DFT results

r²SCAN+rVV10 gives monoclinic Cs₂RbLaBr₆ in P2₁/c an electron density-of-states effective mass of 34 m0, a conduction-band effective DOS at 300 K of 4.9e+21 cm⁻³, an energy offset of the second conduction band from the first of 0.00 eV, a hole mass of 17 m0, a DOS effective mass m*_DOS (holes) of 15 m0 and an effective valence band density of states (300 K) of 1.5e+21 cm⁻³.
DFT (r2SCAN) predicts that triclinic RuAs₃ in P1̄ has an electron density-of-states effective mass of 0.80 m0, a conduction-band effective DOS at 300 K of 1.8e+19 cm⁻³, an energy offset of the second conduction band from the first of 0.36 eV, a hole mass of 1.5 m0, a DOS effective mass m*_DOS (holes) of 2.1 m0 and an effective valence band density of states (300 K) of 7.4e+19 cm⁻³.
r²SCAN+U predicts that orthorhombic BaFe₂O₄ in Cmc2₁ has an electron density-of-states effective mass of 23 m0, a conduction-band effective DOS at 300 K of 2.8e+21 cm⁻³, a separation between the lowest conduction band and the next one of the same spin of 0.00 eV, a hole mass of 12 m0, a DOS effective mass m*_DOS (holes) of 18 m0 and an effective valence band density of states (300 K) of 1.9e+21 cm⁻³.
DFT (r2SCAN) predicts that monoclinic KLiBe₂F₆ in C2/c has an electron density-of-states effective mass of 0.63 m0, a conduction-band effective DOS at 300 K of 1.2e+19 cm⁻³, an energy offset of the second conduction band from the first of 2.54 eV, a hole mass of 9.7 m0, a DOS effective mass m*_DOS (holes) of 14 m0 and an effective valence band density of states (300 K) of 1.3e+21 cm⁻³.
r²SCAN+rVV10 gives triclinic C₁₀H₁₀Cl₆N₂O₂U in P1̄ an electron density-of-states effective mass of 28 m0, a conduction-band effective DOS at 300 K of 3.8e+21 cm⁻³, an energy offset of the second conduction band from the first of 0.15 eV, a hole mass of 8.9 m0, a DOS effective mass m*_DOS (holes) of 8.8 m0 and an effective valence band density of states (300 K) of 6.6e+20 cm⁻³.
r²SCAN+rVV10 predicts that monoclinic InNpCl₅ in C2/c has an electron density-of-states effective mass of 13 m0, a conduction-band effective DOS at 300 K of 1.2e+21 cm⁻³, a separation between the lowest conduction band and the next one of the same spin of 0.00 eV, a hole mass of 3.4 m0, a DOS effective mass m*_DOS (holes) of 3.1 m0 and an effective valence band density of states (300 K) of 1.3e+20 cm⁻³.
DFT (r2SCAN) gives cubic Rb₄LaNp₃O₁₂ in Im3̄m an electron density-of-states effective mass of 7.3 m0, a conduction-band effective DOS at 300 K of 5e+20 cm⁻³, a separation between the lowest conduction band and the next one of the same spin of 0.00 eV, a DOS effective mass m*_DOS (holes) of 14 m0, an effective valence band density of states (300 K) of 1.3e+21 cm⁻³ and a splitting between the top valence band and the next same-spin band of 0.41 eV.
DFT (r2SCAN) predicts that monoclinic RbAgRe₂O₈ in C2/m has an electron density-of-states effective mass of 5.6 m0, a conduction-band effective DOS at 300 K of 3.3e+20 cm⁻³, an energy offset of the second conduction band from the first of 0.28 eV, a hole mass of 12 m0, a DOS effective mass m*_DOS (holes) of 15 m0 and an effective valence band density of states (300 K) of 1.5e+21 cm⁻³.
r²SCAN+rVV10 gives monoclinic CsRb₅Br₆ in C2/m an electron density-of-states effective mass of 0.38 m0, a conduction-band effective DOS at 300 K of 5.9e+18 cm⁻³, an energy offset of the second conduction band from the first of 1.64 eV, a hole mass of 3.6 m0, a DOS effective mass m*_DOS (holes) of 7.0 m0 and an effective valence band density of states (300 K) of 4.6e+20 cm⁻³.
DFT (r2SCAN) predicts that triclinic AgCuHg₂F₈ in P1̄ has an electron density-of-states effective mass of 2.2 m0, a conduction-band effective DOS at 300 K of 8.1e+19 cm⁻³, a separation between the lowest conduction band and the next one of the same spin of 2.85 eV, an energy offset to the CBM of the other spin channel of 0.98 eV, a hole mass of 7.3 m0 and a DOS effective mass m*_DOS (holes) of 7.0 m0.
r²SCAN+U predicts that triclinic Cr₄OF₁₁ in P1 has an electron density-of-states effective mass of 14 m0, a conduction-band effective DOS at 300 K of 1.3e+21 cm⁻³, a separation between the lowest conduction band and the next one of the same spin of 1.32 eV, an energy offset to the CBM of the other spin channel of 2.26 eV, a hole mass of 41 m0 and a DOS effective mass m*_DOS (holes) of 15 m0.
r²SCAN+U predicts that monoclinic MgV₄O₁₀ in Pm has an electron density-of-states effective mass of 6.2 m0, a conduction-band effective DOS at 300 K of 3.8e+20 cm⁻³, a separation between the lowest conduction band and the next one of the same spin of 0.04 eV, a hole mass of 11 m0, a DOS effective mass m*_DOS (holes) of 14 m0 and an effective valence band density of states (300 K) of 1.3e+21 cm⁻³.
r²SCAN+U predicts that trigonal PaGeMoO₆ in P3̄1c has an electron density-of-states effective mass of 24 m0, a conduction-band effective DOS at 300 K of 2.9e+21 cm⁻³, a separation between the lowest conduction band and the next one of the same spin of 0.00 eV, a hole mass of 5.7 m0, a DOS effective mass m*_DOS (holes) of 4.8 m0 and an effective valence band density of states (300 K) of 2.7e+20 cm⁻³.
r²SCAN+rVV10 gives triclinic C₁₃H₂₁ClO₄ in P1̄ an electron density-of-states effective mass of 8.3 m0, a conduction-band effective DOS at 300 K of 6e+20 cm⁻³, an energy offset of the second conduction band from the first of 0.00 eV, a hole mass of 15 m0, a DOS effective mass m*_DOS (holes) of 10 m0 and an effective valence band density of states (300 K) of 8e+20 cm⁻³.
r²SCAN+U predicts that monoclinic CuV₃(PO₄)₄ in Pm has an electron density-of-states effective mass of 3.4 m0, a conduction-band effective DOS at 300 K of 1.5e+20 cm⁻³, a separation between the lowest conduction band and the next one of the same spin of 0.14 eV, an energy offset to the CBM of the other spin channel of 1.12 eV, a hole mass of 6.1 m0 and a DOS effective mass m*_DOS (holes) of 4.2 m0.
r²SCAN+U gives tetragonal FeVAsO₆ in P4₂nm an electron density-of-states effective mass of 11 m0, a conduction-band effective DOS at 300 K of 9.4e+20 cm⁻³, a separation between the lowest conduction band and the next one of the same spin of 0.00 eV, a hole mass of 8.5 m0, a DOS effective mass m*_DOS (holes) of 13 m0 and an effective valence band density of states (300 K) of 1.1e+21 cm⁻³.